Relaxed structures from a DFT study of these cases:
- the reaction GaI* + Cl* + HI(g) → GaI2* + HCl(g) at a top Ga atom (originally bonded to 3 N and 2 Cl) on GaN(0001), with three Cl for every four top Ga atoms
- a top Ga atom (originally bonded to 3 N and 2 Cl) carrying 1 I (the surface has 1 Cl fewer) on GaN(0001), with three Cl for every four top Ga atoms
- a top Ga atom (originally bonded to 3 N and 2 Cl) carrying 2 I (the surface has 2 Cl fewer) on GaN(0001), with three Cl for every four top Ga atoms

They can include metastable forms and reference structures, such as a clean host or a free molecule. Learned potentials proposed many of the starting structures, and made any amorphous part.

A slab (Cl7Ga48H9I2N48), relaxed in r2SCAN+rVV10 with the first 57 atoms held:
114
Lattice="11.0056 0 0 -5.5028 9.5311 0 0 0 32.5" pbc="T T F"
H 1.829 0.009 6
H -0.906 1.589 6
H 1.829 3.167 6
H 7.332 3.187 6
H 4.597 4.766 6
H 7.332 6.345 6
H 1.829 6.364 6
H -0.906 7.943 6
H 1.829 9.522 6
N 7.339 0.003 7.02
N 4.586 1.589 6.954
N 10.085 1.589 7.02
N 1.836 3.18 7.02
N 7.339 3.174 7.02
N -0.917 4.766 6.954
N 4.582 4.766 7.02
N -3.667 6.357 7.02
N 1.836 6.351 7.02
N -0.921 7.943 7.02
N 4.586 7.943 6.954
N -3.667 9.528 7.02
Ga 3.708 0.068 7.603
Ga 0.917 1.589 7.639
Ga 6.341 1.589 7.603
Ga 3.708 3.109 7.603
Ga -1.795 3.245 7.603
Ga 0.838 4.766 7.603
Ga 6.42 4.766 7.639
Ga -1.795 6.286 7.603
Ga 3.708 6.422 7.603
Ga 0.917 7.943 7.639
Ga 6.341 7.943 7.603
Ga 3.708 9.463 7.603
N 3.668 0 9.56
N 9.171 0 9.56
N 0.917 1.589 9.56
N 6.42 1.589 9.56
N -1.834 3.177 9.56
N 3.668 3.177 9.56
N 0.917 4.766 9.56
N 6.42 4.766 9.56
N -1.834 6.354 9.56
N 3.668 6.354 9.56
N -4.586 7.943 9.56
N 0.917 7.943 9.56
Ga 1.834 0 10.198
Ga 7.337 0 10.198
Ga -0.917 1.589 10.198
Ga 4.586 1.589 10.198
Ga 1.834 3.177 10.198
Ga 7.337 3.177 10.198
Ga -0.917 4.766 10.198
Ga 4.586 4.766 10.198
Ga -3.669 6.354 10.198
Ga 1.834 6.354 10.198
Ga -0.917 7.943 10.198
Ga 4.586 7.943 10.198
N 1.819 0 12.141
N 4.564 1.592 12.118
N 10.07 1.589 12.137
N 1.812 3.163 12.131
N 7.324 3.191 12.127
N -0.919 4.781 12.136
N 1.865 6.366 12.139
N -0.899 7.941 12.146
N 1.838 9.528 12.13
N 4.593 4.752 12.16
N -3.653 6.353 12.176
N 4.601 7.931 12.159
Ga 9.155 3.191 12.739
Ga 0.93 4.781 12.73
Ga 3.673 0.022 12.817
Ga 0.893 1.579 12.764
Ga 6.377 1.591 12.787
Ga 3.651 3.143 12.846
Ga 6.422 4.762 12.803
Ga 3.694 6.34 12.819
Ga -1.812 6.368 12.817
Ga -4.571 7.941 12.824
Ga 0.937 7.947 12.772
Ga 3.67 9.519 12.773
N 6.461 1.593 14.65
N 0.839 1.573 14.746
N -1.838 3.229 14.684
N 3.522 3.237 14.734
N 0.913 4.837 14.652
N -1.898 9.451 14.685
N 3.7 9.509 14.733
N 6.435 4.748 14.804
N 3.719 6.347 14.803
N -1.767 6.352 14.832
N -4.572 7.921 14.804
N 0.973 7.962 14.751
Ga 7.335 0.095 15.219
Ga 1.75 3.202 15.227
Ga 1.876 0.026 15.267
Ga 9.998 1.626 15.339
Ga 7.321 3.088 15.257
Ga 4.562 4.645 15.293
Ga -0.858 4.736 15.313
Ga -0.88 8.051 15.257
Ga -3.628 6.345 15.434
Ga 1.87 6.356 15.373
Ga 4.608 7.941 15.431
Cl 8.198 1.679 17.177
Cl 0.075 3.434 17.161
Cl 1.733 6.279 17.541
Cl -0.248 8.947 17.513
Cl 1.972 0.527 17.614
Cl -3.334 6.068 17.586
Cl 4.649 8.199 17.589
I 4.763 3.613 17.949
Ga 4.037 1.128 18.337
I 4.041 0.896 20.801

A slab (Cl7Ga48H9I2N48), relaxed in r2SCAN+rVV10 with the first 57 atoms held:
114
Lattice="11.0056 0 0 -5.5028 9.5311 0 0 0 32.5" pbc="T T F"
H 1.829 0.009 6
H -0.906 1.589 6
H 1.829 3.167 6
H 7.332 3.187 6
H 4.597 4.766 6
H 7.332 6.345 6
H 1.829 6.364 6
H -0.906 7.943 6
H 1.829 9.522 6
N 7.339 0.003 7.02
N 4.586 1.589 6.954
N 10.085 1.589 7.02
N 1.836 3.18 7.02
N 7.339 3.174 7.02
N -0.917 4.766 6.954
N 4.582 4.766 7.02
N -3.667 6.357 7.02
N 1.836 6.351 7.02
N -0.921 7.943 7.02
N 4.586 7.943 6.954
N -3.667 9.528 7.02
Ga 3.708 0.068 7.603
Ga 0.917 1.589 7.639
Ga 6.341 1.589 7.603
Ga 3.708 3.109 7.603
Ga -1.795 3.245 7.603
Ga 0.838 4.766 7.603
Ga 6.42 4.766 7.639
Ga -1.795 6.286 7.603
Ga 3.708 6.422 7.603
Ga 0.917 7.943 7.639
Ga 6.341 7.943 7.603
Ga 3.708 9.463 7.603
N 3.668 0 9.56
N 9.171 0 9.56
N 0.917 1.589 9.56
N 6.42 1.589 9.56
N -1.834 3.177 9.56
N 3.668 3.177 9.56
N 0.917 4.766 9.56
N 6.42 4.766 9.56
N -1.834 6.354 9.56
N 3.668 6.354 9.56
N -4.586 7.943 9.56
N 0.917 7.943 9.56
Ga 1.834 0 10.198
Ga 7.337 0 10.198
Ga -0.917 1.589 10.198
Ga 4.586 1.589 10.198
Ga 1.834 3.177 10.198
Ga 7.337 3.177 10.198
Ga -0.917 4.766 10.198
Ga 4.586 4.766 10.198
Ga -3.669 6.354 10.198
Ga 1.834 6.354 10.198
Ga -0.917 7.943 10.198
Ga 4.586 7.943 10.198
N 1.827 0.036 12.121
N 4.592 1.595 12.116
N 1.82 3.177 12.15
N 7.343 3.179 12.135
N 4.603 4.763 12.132
N 1.83 6.327 12.145
N -3.655 6.365 12.145
N -0.916 7.939 12.135
N 4.586 7.939 12.135
N 1.84 9.509 12.139
N 10.073 1.591 12.169
N -0.927 4.769 12.183
Ga 6.439 4.763 12.744
Ga 0.913 7.919 12.746
Ga -4.571 7.974 12.729
Ga 3.679 0.032 12.806
Ga 0.904 1.602 12.803
Ga 6.4 1.586 12.806
Ga 3.676 3.151 12.816
Ga 9.153 3.179 12.842
Ga 0.908 4.751 12.839
Ga 3.669 6.342 12.752
Ga -1.83 6.374 12.824
Ga 3.673 9.518 12.789
N 6.55 1.557 14.676
N 3.621 3.263 14.693
N 6.453 4.774 14.716
N 3.675 6.351 14.707
N 0.92 7.895 14.707
N -4.587 7.993 14.658
N -1.885 9.498 14.665
N 0.879 1.612 14.786
N 9.152 3.192 14.821
N 0.876 4.768 14.833
N -1.856 6.397 14.835
N 3.701 9.454 14.795
Ga 1.813 9.515 15.136
Ga 4.596 4.724 15.155
Ga 1.886 0.04 15.256
Ga 7.263 3.114 15.344
Ga 1.892 3.17 15.329
Ga 7.278 6.407 15.298
Ga 4.641 7.867 15.322
Ga -0.917 8.075 15.283
Ga 10.05 1.578 15.435
Ga 1.852 6.339 15.391
Ga -0.959 4.786 15.473
Cl 5.714 6.687 17.188
Cl -0.229 8.989 17.421
Cl 2.182 6.676 17.519
Cl 9.798 1.286 17.578
Cl 2.347 3.086 17.609
Cl -1.266 4.971 17.622
Cl -3.444 9.388 17.552
I 6.117 3.046 17.81
Ga 3.911 1.291 18.078
I 3.878 1.237 20.563

A slab (Cl7Ga48H9I2N48), relaxed in r2SCAN+rVV10 with the first 57 atoms held:
114
Lattice="11.0056 0 0 -5.5028 9.5311 0 0 0 32.5" pbc="T T F"
H 1.829 0.009 6
H -0.906 1.589 6
H 1.829 3.167 6
H 7.332 3.187 6
H 4.597 4.766 6
H 7.332 6.345 6
H 1.829 6.364 6
H -0.906 7.943 6
H 1.829 9.522 6
N 7.339 0.003 7.02
N 4.586 1.589 6.954
N 10.085 1.589 7.02
N 1.836 3.18 7.02
N 7.339 3.174 7.02
N -0.917 4.766 6.954
N 4.582 4.766 7.02
N -3.667 6.357 7.02
N 1.836 6.351 7.02
N -0.921 7.943 7.02
N 4.586 7.943 6.954
N -3.667 9.528 7.02
Ga 3.708 0.068 7.603
Ga 0.917 1.589 7.639
Ga 6.341 1.589 7.603
Ga 3.708 3.109 7.603
Ga -1.795 3.245 7.603
Ga 0.838 4.766 7.603
Ga 6.42 4.766 7.639
Ga -1.795 6.286 7.603
Ga 3.708 6.422 7.603
Ga 0.917 7.943 7.639
Ga 6.341 7.943 7.603
Ga 3.708 9.463 7.603
N 3.668 0 9.56
N 9.171 0 9.56
N 0.917 1.589 9.56
N 6.42 1.589 9.56
N -1.834 3.177 9.56
N 3.668 3.177 9.56
N 0.917 4.766 9.56
N 6.42 4.766 9.56
N -1.834 6.354 9.56
N 3.668 6.354 9.56
N -4.586 7.943 9.56
N 0.917 7.943 9.56
Ga 1.834 0 10.198
Ga 7.337 0 10.198
Ga -0.917 1.589 10.198
Ga 4.586 1.589 10.198
Ga 1.834 3.177 10.198
Ga 7.337 3.177 10.198
Ga -0.917 4.766 10.198
Ga 4.586 4.766 10.198
Ga -3.669 6.354 10.198
Ga 1.834 6.354 10.198
Ga -0.917 7.943 10.198
Ga 4.586 7.943 10.198
N -0.92 1.598 12.141
N 4.578 1.575 12.118
N 1.819 3.164 12.139
N 7.322 3.182 12.134
N -0.93 4.787 12.129
N 4.597 4.755 12.134
N 1.844 6.357 12.141
N 4.611 7.943 12.129
N 1.831 9.511 12.139
N 1.823 0.015 12.163
N -3.666 6.358 12.17
N -0.898 7.94 12.163
Ga -1.846 3.198 12.744
Ga 0.906 4.766 12.74
Ga 3.693 6.355 12.744
Ga 3.675 9.522 12.74
Ga 0.901 1.594 12.804
Ga 6.383 1.577 12.808
Ga 3.678 3.139 12.808
Ga 6.419 4.764 12.789
Ga -1.831 6.369 12.827
Ga 0.93 7.931 12.804
Ga -4.574 7.953 12.827
Ga 3.679 0.019 12.858
N 6.494 1.556 14.682
N -1.835 3.235 14.677
N 3.604 3.225 14.682
N 0.869 4.798 14.67
N 3.719 6.382 14.677
N -1.885 9.443 14.732
N 3.721 9.505 14.67
N 6.407 4.744 14.798
N -1.829 6.351 14.804
N 6.415 7.946 14.804
N 0.856 1.629 14.854
N 0.984 7.91 14.854
Ga 7.385 0.057 15.223
Ga 7.32 3.096 15.216
Ga 1.859 3.246 15.221
Ga 4.523 4.711 15.217
Ga 1.884 0.032 15.322
Ga 9.974 1.617 15.318
Ga 1.916 6.269 15.317
Ga -0.914 8.002 15.322
Ga -0.918 4.77 15.387
Ga 7.336 6.352 15.44
Ga 4.59 7.944 15.387
Cl 8.493 1.606 17.169
Cl 2.65 4.982 17.168
Cl -0.643 4.422 17.518
Cl 4.158 8.008 17.519
Cl 7.186 6.09 17.592
Cl 1.77 0.297 17.654
Cl -0.628 8.035 17.654
I 5.061 2.411 18.32
Ga 3.83 0.279 18.706
I -2.108 9.056 21.01

A slab (Cl7Ga48H9I2N48), relaxed in r2SCAN+rVV10 with the first 57 atoms held:
114
Lattice="11.0056 0 0 -5.5028 9.5311 0 0 0 32.5" pbc="T T F"
H 1.829 0.009 6
H -0.906 1.589 6
H 1.829 3.167 6
H 7.332 3.187 6
H 4.597 4.766 6
H 7.332 6.345 6
H 1.829 6.364 6
H -0.906 7.943 6
H 1.829 9.522 6
N 7.339 0.003 7.02
N 4.586 1.589 6.954
N 10.085 1.589 7.02
N 1.836 3.18 7.02
N 7.339 3.174 7.02
N -0.917 4.766 6.954
N 4.582 4.766 7.02
N -3.667 6.357 7.02
N 1.836 6.351 7.02
N -0.921 7.943 7.02
N 4.586 7.943 6.954
N -3.667 9.528 7.02
Ga 3.708 0.068 7.603
Ga 0.917 1.589 7.639
Ga 6.341 1.589 7.603
Ga 3.708 3.109 7.603
Ga -1.795 3.245 7.603
Ga 0.838 4.766 7.603
Ga 6.42 4.766 7.639
Ga -1.795 6.286 7.603
Ga 3.708 6.422 7.603
Ga 0.917 7.943 7.639
Ga 6.341 7.943 7.603
Ga 3.708 9.463 7.603
N 3.668 0 9.56
N 9.171 0 9.56
N 0.917 1.589 9.56
N 6.42 1.589 9.56
N -1.834 3.177 9.56
N 3.668 3.177 9.56
N 0.917 4.766 9.56
N 6.42 4.766 9.56
N -1.834 6.354 9.56
N 3.668 6.354 9.56
N -4.586 7.943 9.56
N 0.917 7.943 9.56
Ga 1.834 0 10.198
Ga 7.337 0 10.198
Ga -0.917 1.589 10.198
Ga 4.586 1.589 10.198
Ga 1.834 3.177 10.198
Ga 7.337 3.177 10.198
Ga -0.917 4.766 10.198
Ga 4.586 4.766 10.198
Ga -3.669 6.354 10.198
Ga 1.834 6.354 10.198
Ga -0.917 7.943 10.198
Ga 4.586 7.943 10.198
N 1.817 0.013 12.138
N 4.574 1.603 12.117
N 10.083 1.579 12.141
N 7.334 3.198 12.135
N -0.891 4.763 12.13
N -3.656 6.353 12.141
N 4.574 7.921 12.13
N -0.904 7.952 12.134
N 1.819 9.524 12.131
N 1.827 3.163 12.165
N 4.604 4.768 12.162
N 1.836 6.35 12.174
Ga -1.831 3.186 12.742
Ga -1.807 6.352 12.744
Ga 6.409 7.941 12.739
Ga 3.654 9.51 12.742
Ga 3.677 0.036 12.805
Ga 0.9 1.586 12.798
Ga 6.382 1.599 12.798
Ga 0.931 4.754 12.83
Ga 6.433 4.777 12.802
Ga 3.672 6.338 12.829
Ga 0.916 7.946 12.798
Ga 3.684 3.161 12.866
N 6.487 1.62 14.664
N -1.792 3.201 14.675
N 3.622 3.277 14.743
N -1.777 6.32 14.678
N 6.373 7.91 14.673
N -1.906 9.475 14.676
N 3.661 9.475 14.675
N 0.849 1.551 14.844
N 0.915 4.757 14.81
N 6.488 4.802 14.841
N 3.675 6.362 14.81
N 0.902 7.969 14.81
Ga 7.313 0.093 15.234
Ga 7.369 3.117 15.223
Ga -0.984 7.996 15.228
Ga -3.65 9.47 15.206
Ga 9.966 1.559 15.305
Ga 1.887 3.14 15.33
Ga 4.595 4.717 15.347
Ga -3.58 6.438 15.312
Ga -0.911 4.757 15.39
Ga 1.831 6.357 15.443
Ga 4.584 7.945 15.381
Cl 8.389 1.538 17.154
Cl -2.822 7.684 17.177
Cl -1.305 4.636 17.528
Cl 4.88 8.345 17.509
Cl 1.699 6.589 17.597
Cl 1.803 2.735 17.656
Cl 4.92 0.764 17.78
I 5.061 4.68 18.027
Ga 3.875 2.43 18.651
I 3.43 2.348 21.074
